Formula & Space group & Method & Result \\
\hline
monoclinic Y₄SiTeS₂ & No. 10 & r²SCAN & number of electrons in occupied 4d states per Y atom 2.1; number of electrons in occupied 3p states per Si atom 3.3; centroid of the occupied Si 3p PDOS (EF = 0) -1.95 eV; number of electrons in occupied 5s states per Te atom 1.6; centroid of the occupied Te 5s PDOS (EF = 0) -12.66 eV; number of electrons in occupied 5p states per Te atom 4.5 \\
FrGdGeS4 & P212121 & r2SCAN+rVV10 & number of electrons in occupied 5d states per Gd atom 1.7; number of electrons in occupied 4f states per Gd atom 7.1; gadolinium 4f band centre (filled states only, valence band top at zero) -4.10 eV; number of electrons in occupied 4s states per Ge atom 1.1; germanium 4s band centre (filled states only, valence band top at zero) -9.72 eV; number of electrons in occupied 4p states per Ge atom 2.2 \\
RbLaP4O12 & P21 & r²SCAN & number of electrons in occupied 4p states per Rb atom 6.0; rubidium 4p band centre (filled states only, valence band top at zero) -7.96 eV; number of electrons in occupied 5d states per La atom 1.0; lanthanum 5d band centre (filled states only, valence band top at zero) -3.52 eV; number of electrons in occupied 4f states per La atom 0.2; lanthanum 4f band centre (filled states only, valence band top at zero) -2.24 eV \\
Ti4C2As & Cmcm & r²SCAN & number of electrons in occupied 3d states per Ti atom 2.9; centroid of the occupied Ti 3d PDOS (EF = 0) -2.49 eV; number of electrons in occupied 2p states per C atom 3.4; centroid of the occupied C 2p PDOS (EF = 0) -3.40 eV; number of electrons in occupied 4s states per As atom 1.5; centroid of the occupied As 4s PDOS (EF = 0) -12.06 eV \\
rhombohedral Mg₂Pd₄GaSn & No. 166 & r²SCAN & number of electrons in occupied 5s states per Sn atom 1.4; centroid of the occupied Sn 5s PDOS (EF = 0) -8.29 eV; number of electrons in occupied 5p states per Sn atom 3.2; centroid of the occupied Sn 5p PDOS (EF = 0) -3.66 eV \\
Bi4SnS7 & Cm & r2SCAN+rVV10 & number of electrons in occupied 3p states per S atom 4.7; sulfur 3p band centre (filled states only, valence band top at zero) -3.11 eV \\
monoclinic Co₂PS₃ & No. 4 & r²SCAN & number of electrons in occupied 3d states per Co atom 7.8; centroid of the occupied Co 3d PDOS (EF = 0) -2.53 eV; number of electrons in occupied 3p states per P atom 3.4; centroid of the occupied P 3p PDOS (EF = 0) -4.58 eV; number of electrons in occupied 3p states per S atom 4.3; centroid of the occupied S 3p PDOS (EF = 0) -5.47 eV \\
monoclinic Rb₂SrCd₂O₄ & No. 12 & r²SCAN & number of electrons in occupied 4p states per Rb atom 6.0; rubidium 4p band centre (filled states only, valence band top at zero) -9.98 eV; number of electrons in occupied 4d states per Cd atom 9.9; cadmium 4d band centre (filled states only, valence band top at zero) -6.86 eV; number of electrons in occupied 2p states per O atom 5.3; oxygen 2p band centre (filled states only, valence band top at zero) -1.12 eV \\
monoclinic HfPdZn₁₁ & No. 12 & r²SCAN & number of electrons in occupied 5d states per Hf atom 3.8; centroid of the occupied Hf 5d PDOS (EF = 0) -1.96 eV; number of electrons in occupied 4d states per Pd atom 9.6; centroid of the occupied Pd 4d PDOS (EF = 0) -3.69 eV; number of electrons in occupied 3d states per Zn atom 10; centroid of the occupied Zn 3d PDOS (EF = 0) -7.74 eV \\
cubic Au₃TiTe₄ & No. 215 & r2SCAN+rVV10 & number of electrons in occupied 5d states per Au atom 9.7; centroid of the occupied Au 5d PDOS (EF = 0) -4.42 eV; number of electrons in occupied 3d states per Ti atom 2.9; centroid of the occupied Ti 3d PDOS (EF = 0) -1.62 eV; number of electrons in occupied 5s states per Te atom 1.9; centroid of the occupied Te 5s PDOS (EF = 0) -11.32 eV \\
PuBrF & P4/nmm & r2SCAN+U & number of electrons in occupied 6d states per Pu atom 0.9; centroid of the occupied Pu 6d PDOS (EF = 0) -6.76 eV; number of electrons in occupied 5f states per Pu atom 5.9; centroid of the occupied Pu 5f PDOS (EF = 0) -0.45 eV; number of electrons in occupied 4p states per Br atom 5.2; centroid of the occupied Br 4p PDOS (EF = 0) -5.70 eV \\
tetragonal La₂Rh₃CuAs₄ & No. 115 & r²SCAN & number of electrons in occupied 5d states per La atom 2.2; centroid of the occupied La 5d PDOS (EF = 0) -2.78 eV; number of electrons in occupied 4f states per La atom 0.2; centroid of the occupied La 4f PDOS (EF = 0) -1.84 eV; number of electrons in occupied 4d states per Rh atom 8.3; centroid of the occupied Rh 4d PDOS (EF = 0) -2.81 eV \\
monoclinic Ba₅BiI₅ & No. 12 & r2SCAN+rVV10 & number of electrons in occupied 5p states per Ba atom 6.0; centroid of the occupied Ba 5p PDOS (EF = 0) -15.23 eV; number of electrons in occupied 6s states per Bi atom 1.8; centroid of the occupied Bi 6s PDOS (EF = 0) -10.67 eV; number of electrons in occupied 6p states per Bi atom 5.0; centroid of the occupied Bi 6p PDOS (EF = 0) -2.20 eV \\
orthorhombic La₃Pd₂Cu₃ & No. 63 & r²SCAN & number of electrons in occupied 5d states per La atom 2.2; centroid of the occupied La 5d PDOS (EF = 0) -2.22 eV; number of electrons in occupied 4f states per La atom 0.2; centroid of the occupied La 4f PDOS (EF = 0) -2.17 eV; number of electrons in occupied 4d states per Pd atom 9.3; centroid of the occupied Pd 4d PDOS (EF = 0) -3.39 eV \\
orthorhombic NiCu₃Au₂ & No. 65 & r²SCAN & number of electrons in occupied 3d states per Ni atom 9.0; centroid of the occupied Ni 3d PDOS (EF = 0) -1.21 eV; number of electrons in occupied 3d states per Cu atom 9.8; centroid of the occupied Cu 3d PDOS (EF = 0) -2.57 eV; number of electrons in occupied 5d states per Au atom 9.7; centroid of the occupied Au 5d PDOS (EF = 0) -4.96 eV \\
Rh4Zn3Ge & P4/mmm & r²SCAN & number of electrons in occupied 4d states per Rh atom 8.6; centroid of the occupied Rh 4d PDOS (EF = 0) -2.41 eV; number of electrons in occupied 3d states per Zn atom 10; centroid of the occupied Zn 3d PDOS (EF = 0) -7.06 eV; number of electrons in occupied 4s states per Ge atom 1.4; centroid of the occupied Ge 4s PDOS (EF = 0) -9.80 eV \\
BaPd & P63/mmc & r²SCAN & number of electrons in occupied 5p states per Ba atom 6.0; centroid of the occupied Ba 5p PDOS (EF = 0) -14.08 eV; number of electrons in occupied 4d states per Pd atom 9.6; centroid of the occupied Pd 4d PDOS (EF = 0) -2.76 eV \\
monoclinic Rb₃U₂PuS₆ & No. 12 & r2SCAN+rVV10 & number of electrons in occupied 5f states per Pu atom 5.4; centroid of the occupied Pu 5f PDOS (EF = 0) -1.17 eV; number of electrons in occupied 3p states per S atom 4.7; centroid of the occupied S 3p PDOS (EF = 0) -3.78 eV \\
monoclinic Cs₂S₂O₃·H₂O & No. 12 & r²SCAN & number of electrons in occupied 5p states per Cs atom 6.0; cesium 5p band centre (filled states only, valence band top at zero) -6.88 eV; number of electrons in occupied 1s states per H atom 0.4; hydrogen 1s band centre (filled states only, valence band top at zero) -7.37 eV; number of electrons in occupied 3p states per S atom 3.0; sulfur 3p band centre (filled states only, valence band top at zero) -2.06 eV \\
monoclinic FeRhAs & No. 11 & r²SCAN & number of electrons in occupied 3d states per Fe atom 6.7; centroid of the occupied Fe 3d PDOS (EF = 0) -2.91 eV; number of electrons in occupied 4d states per Rh atom 8.3; centroid of the occupied Rh 4d PDOS (EF = 0) -2.78 eV; number of electrons in occupied 4s states per As atom 1.6; centroid of the occupied As 4s PDOS (EF = 0) -12.82 eV \\
CsPbScI6 & P312 & r2SCAN+rVV10 & number of electrons in occupied 5p states per Cs atom 6.0; cesium 5p band centre (filled states only, valence band top at zero) -7.42 eV; number of electrons in occupied 6s states per Pb atom 2.0; lead 6s band centre (filled states only, valence band top at zero) -6.61 eV; number of electrons in occupied 6p states per Pb atom 1.6; number of electrons in occupied 3d states per Sc atom 1.6 \\
triclinic TlHfPS₅ & No. 2 & r2SCAN+rVV10 & number of electrons in occupied 6s states per Tl atom 2.0; thallium 6s band centre (filled states only, valence band top at zero) -3.63 eV; number of electrons in occupied 6p states per Tl atom 0.8; number of electrons in occupied 5d states per Hf atom 2.6; number of electrons in occupied 3p states per P atom 2.8; number of electrons in occupied 3p states per S atom 4.5 \\
monoclinic C₂H₈BrN & No. 15 & r2SCAN+rVV10 & number of electrons in occupied 2p states per C atom 3.2; carbon 2p band centre (filled states only, valence band top at zero) -4.94 eV; number of electrons in occupied 1s states per H atom 0.6; hydrogen 1s band centre (filled states only, valence band top at zero) -5.52 eV; number of electrons in occupied 2p states per N atom 3.5; nitrogen 2p band centre (filled states only, valence band top at zero) -7.10 eV \\
Ni2ZrSi & P63/mmc & r²SCAN & number of electrons in occupied 3d states per Ni atom 8.8; centroid of the occupied Ni 3d PDOS (EF = 0) -2.58 eV; number of electrons in occupied 4d states per Zr atom 3.1; centroid of the occupied Zr 4d PDOS (EF = 0) -2.81 eV; number of electrons in occupied 3p states per Si atom 3.2; centroid of the occupied Si 3p PDOS (EF = 0) -3.98 eV \\